| formula | space group | case | theory | remark | result |
|---|---|---|---|---|---|
| c-BN | - | Si-H pair (Si_B–H_i), charge-state-specific ground-state geometry | r²SCAN | the pair may not be bound; not checked against measurements | lowest principal value of the elastic dipole (positive if it expands the crystal) (charge +2, Fermi level at the valence band top) 21.5 eV; middle principal value of the elastic dipole (positive if it expands the crystal) (charge +2, Fermi level at the valence band top) 22.6 eV; highest principal value of the elastic dipole (positive if it expands the crystal) (charge +2, Fermi level at the valence band top) 42.5 eV |
| an N dangling bond (backed by two Si and one Ga) near the interface of Si3N4 on the polar faces of GaN | - | 1.5 Å into the amorphous Si3N4 from interface 1, the Ga face, (0001), of GaN against Si3N4, total charge 0, reaction: N-H → bare N + H on a nearby anion | RPBE + transition-state theory with a kT/h prefactor | one path at one site in one model; not checked against measurements | log10 of the zero-point-corrected forward rate per second (at 125 °C) 10.8; log10 of the zero-point-corrected forward rate per second (at 400 °C) 11.9 |
| 4-layer WS2 system with the bottom-to-top layer order AbA, CaC, AbA, BcB | - | site letters run upward through the stack, cations lowercase and anions uppercase | rev-vdW-DF2 | not checked against measurements | mean electrostatic potential at layer 2's atoms minus layer 1's (from the bottom) 68.4 mV; mean electrostatic potential at layer 3's atoms minus layer 2's (from the bottom) -60.8 mV; mean electrostatic potential at layer 4's atoms minus layer 3's (from the bottom) -68.8 mV |
| cadmium selenide CdSe | P63mc, no. 186 | extrinsic stacking fault (ESF) on (0001), with a periodicity of 53 Å | HSE06 on r2SCAN geometries | - | calculated band gap narrowing 0.023 eV; valence band edge relative to the perfect crystal's 0.006 eV; conduction band edge relative to the perfect crystal's -0.017 eV; calculated band gap without the fault 1.547 eV |
| wurtzite-structure GaN with 33.3% of its cation sites occupied by Lu | - | (0001) thin film under 0% biaxial strain, one quasirandom Ga32Lu16N48 supercell | r2SCAN+rVV10 | not checked against measurements | longitudinal sound speed along c at open circuit 5.73 km/s |
| thallium copper selenide TlCuSe2 | I-42d, no. 122 | r2SCAN-relaxed structure | r²SCAN | its Fermi surface is small, so slight doping could change this greatly; it has a gap, or nearly one, in some functional, so may be no metal | ballistic conductance per area (across the (001) plane) 0.00349 ×10¹⁵ S/m²; ballistic conductance per area (across the (100) plane) 0.00440 ×10¹⁵ S/m²; ballistic conductance per area (across the (110) plane) 0.00466 ×10¹⁵ S/m²; ballistic conductance per area (across the (101) plane) 0.00442 ×10¹⁵ S/m²; ballistic conductance per area (across the (111) plane) 0.00464 ×10¹⁵ S/m² |
| P42/nmc-phase Hf0.5Zr0.5O2 with 1.56% O-site vacancies left uncompensated | - | εxx = εyy = -2% referred to the polar phase's (001) plane, this phase's own lowest-energy orientation, one SQS realization, Hf16Zr16O63 | r2SCAN+rVV10 | - | mean Bader charge of Hf 2.74 e; mean Bader charge of Zr 2.62 e; mean Bader charge of O -1.36 e |
| amorphous Al2O3 surface with an OH density of 7.2 nm⁻² | - | MoO2Cl2 adsorbed on a full inhibitor layer of hexanethiol (bound by HexSH + OH* → C6H13S* + H2O; 4.5 per nm²), 1.11 nm² of surface per supercell | HSE06-D3(BJ)//r2SCAN+rVV10 | not checked against measurements; includes a rearrangement of the surface; one patch of a glass that a learned potential made; the slab has a lower form | molecular adsorption energy (negative if bound) -0.74 eV |
| H transfer from adsorbed N2H4 to adsorbed acac, giving Hacac* + NH2NH*, on Ru(0001) | - | Hacac: acetylacetone (enol), acac: acetylacetonate | harmonic transition-state theory on rev-vdW-DF2 | this method missed its lab check on barriers; close to its periodic image, so may depend on the cell's size | log10 of the backward rate constant in s⁻¹ (300 °C, per site at unit coverages) 10.7 |
| the gas-phase reaction Pt(OAc)2 → Pt(OAc) + OAc | - | - | a collision-limit estimate on PBE0-D3(BJ) | not checked against measurements | log10 of an upper bound on the high-pressure rate constant in s⁻¹ (200 °C) -28.0; log10 of an upper bound on the high-pressure rate constant in s⁻¹ (300 °C) -19.4; log10 of an upper bound on the high-pressure rate constant in s⁻¹ (400 °C) -13.3 |
| hafnium oxide HfO2 | Pca21, no. 29 | Al-H pair (Al_Hf–H_i), charge-state-specific ground-state geometry | r²SCAN | not checked against measurements | transition level above valence band (0/-2) 3.62 eV; pressure coefficient of the transition level's height above the valence band (0/-2) 9 meV/GPa; pressure coefficient of the transition level's depth below the conduction band (0/-2) 2 meV/GPa |
| Re | P63/mmc, no. 194 | H_i migration, slowest diffusion direction, in the (001) plane, tunneling neglected | PBEsol + harmonic transition-state theory on rescaled r2SCAN geometries and vibrations | the same calculation in r2SCAN missed its lab check on activation energies | log10 of the diffusivity in m²/s (100 °C) -17.9; log10 of the diffusivity in m²/s (400 °C) -12.6; log10 of the diffusivity in m²/s (800 °C) -10.2; activation energy of diffusion (Arrhenius slope at 400 °C) 0.87 eV; log10 of the diffusion prefactor D0 in m²/s (400 °C) -6.1 |
| ZrTiAs | I4/mmm | r2SCAN structure | r2SCAN + Boltzmann transport with a constant mean free path | this method missed its lab check; so anisotropic that a polycrystal's value can lie far from the mean | ordinary weak-field Hall coefficient at 295 K (negative if electron-like) (field along a) 11.5 ×10⁻¹⁰ m³/C; ordinary weak-field Hall coefficient at 295 K (negative if electron-like) (field along c) 3.15 ×10⁻¹⁰ m³/C; ordinary weak-field Hall coefficient at 295 K (negative if electron-like) (averaged over directions) 8.70 ×10⁻¹⁰ m³/C |
| ZrCl4 on clean MgO(100) | - | coverage 0.71 × 10¹⁴ cm⁻², molecular state | r2SCAN+rVV10 | a bond of the surface opens | net Bader charge on the adsorbate -0.42 e; vacuum level shift on adsorption 0.96 eV |
| SiGe (F-43m) with Bi on 1.56% of the Si sites (3.7×10²⁰ cm⁻³) | - | ordered alloy, periodic array of neutral dopants, at the undoped r2SCAN lattice, no spin-orbit coupling | LAK on r2SCAN geometries | not checked against measurements | Fermi level above the conduction band edge 0.118 eV |
| bimolecular gas-phase abstraction step SiH3 + VOCl3 → SiH3Cl + VOCl2 | - | - | ωB97X-D3(BJ) | - | V-Cl distance (reacting bond in the first reactant) 2.12 Å; V-Cl Mayer bond order (reacting bond in the first reactant) 1.12; Hirshfeld charge on the V in the first reactant 0.45 e |
| pseudomorphic V/fcc-Co(111) | - | 2-ML overlayer | r2SCAN+rVV10 | - | work function 5.59 eV; shortest distance from the first layer to substrate Co 2.59 Å; Bader charge per atom of the first layer 0.26 e; magnitude of the top layer's Hirshfeld spin moment per atom 0.13 μB; top layer's d-band centre relative to the Fermi level 0.71 eV |
| polar orthorhombic (Pca21) ZrO2 with Gd on 6.25% of the cation sites and Nb on 6.25% of the cation sites | - | stress-free, one quasi-random Zr28Gd2Nb2O64 cell | HSE | - | mean static permittivity (at fixed strain) 26.4; static permittivity along the long axis a (at fixed strain) 21.8; static permittivity along b (at fixed strain) 28.8; static permittivity along the polar axis c (at fixed strain) 28.6 |
| rhombohedral LiNbO3 | R3c, no. 161 | Zn-on-Nb substitution (ZnNb) | DD-RSH-CAM | the carriers may be the host's own; a charge may not be stable; a further charge may be stable | highest stable charge 3 e |
| Hf0.5Zr0.5O2 (polar orthorhombic, Pca2_1) co-doped with La on 6.25% and Ge on 3.12% of cation sites, with charge-compensating vacancies on 1.56% of the O sublattice | - | fully relaxed at zero stress, one Zr15Hf14La2GeO63 special quasirandom structure, uniform switching path that exchanges the polar and spacer layers | r²SCAN | not checked against measurements; includes an atom's hop to another site | switching barrier 34.1 meV per formula unit; energy of the reversed state relative to the start, with the dopants left in place -3.4 meV per formula unit; spontaneous polarization (half the charge switched along c) 46.4 μC/cm² |
| TiN(111) capped by 1 ML O in the next-layer N positions, with one in three O bearing H | - | reaction O-H* + MoO2Cl2 → O-MoO2Cl* + HCl, lateral cell area 0.93 nm², under 10 Pa of gas | transition-state theory on optB88-vdW//r2SCAN+rVV10 | r2SCAN+rVV10 missed its lab check on sticking probabilities; the path was followed in a higher electronic state | log10 of the reverse rate constant in s⁻¹ (250 °C) 7.1; log10 of the reaction probability per collision (250 °C) -1.2 |
| Pt | Fm-3m, no. 225 | unsupported nanowire of diameter 0.64 nm with its axis along [110], made, periodic cell containing 6 atoms | r2SCAN on rescaled PBEsol geometries | - | largest atomic magnetic moment 0.54 μB; lowest atomic magnetic moment (negative if opposed to the largest) 0.48 μB; net sum of the atomic magnetic moments (per 6-atom cell) 3.06 μB |
| cleavage of oxygen from surface-bound CH2C(CH)O, with CH2CCH and O both staying adsorbed, on NiSi2(111) terminated by silicon | - | - | rev-vdW-DF2 | - | C-O distance in the transition state (breaking bond) 1.84 Å; magnitude of the transition state's imaginary frequency (rigid slab) 412 cm-1; net Bader charge on the adsorbate in the transition state -2.58 e; zero-point correction to the forward barrier -0.11 eV |
| a-SiO2 (4.1 OH/nm²) | - | band of the torsion of OH bonded to Si (one mode per cell) at the reacting site before the step O-H* + SiMe3(NMe2) → O-SiMe2(NMe2)* + CH4, computational cell 1.5 nm² in area | rev-vdW-DF2 | not checked against measurements; one small patch, and a learned potential made the glass; less sure, as it couples to atoms that were held | infrared intensity (per cell, field normal to the surface) 18 km/mol |